Hf₂In₂O₇ (space group C2/m, no. 12) by DD-r²SCANH -> calculated band gap 5.53 eV
ordered ZrTe₀.₇₅Se₀.₂₅ (space group I4mm, no. 107) by r²SCAN+D3(BJ) -> mass density 7.134 g/cm^3, mean NN distance 2.849 angstrom, lattice parameter a 5.290 angstrom, c 13.75 angstrom, mean nearest-neighbour (NN) distance of tellurium for a coordination number of 5 2.947 angstrom, mean nearest-neighbour (NN) distance of selenium for a coordination number of 5 2.792 angstrom
MoNb4CN4 (space group P3m1) by r²SCAN -> resistivity ρ at 300 K 50.3 micro-ohm cm
Ta6Cd3Ag (space group Amm2) by r²SCAN -> mass density 13.62 g/cm^3, mean NN distance 2.827 angstrom, lattice parameter a 4.773 angstrom, lattice parameter b 4.773 angstrom, c 16.39 angstrom, mean bond length between the Cd site and its 14 nearest neighbours 3.134 angstrom
In₂B₃As₂Sb₃ (space group Imm2, no. 44) by AM05 -> volume 21.7 Å³ per atom
InSc₂Li (space group Cmcm, no. 63) by PBEsol -> E_form -0.26 eV/atom
ordered Ga₁.₅Al₀.₅NAs (space group R3m, no. 160) by r²SCAN -> mass density 5.165 g/cm^3, mean NN distance 2.074 angstrom, lattice parameter a 3.590 angstrom, c 35.78 angstrom, mean bond length between the As site and its 4 nearest neighbours 2.360 angstrom
AuNiAg₄ (space group P4/mmm, no. 123) by HSE06 -> elastic constant C33 125.0 GPa, elastic constant C44 49.84 GPa, Poisson's ratio from the Hill-averaged bulk and shear moduli 0.367, speed of sound (longitudinal, polycrystalline) 3.604 km/s, speed of sound (shear waves, polycrystal) 1.650 km/s, Debye characteristic temperature from elastic data 218.0 K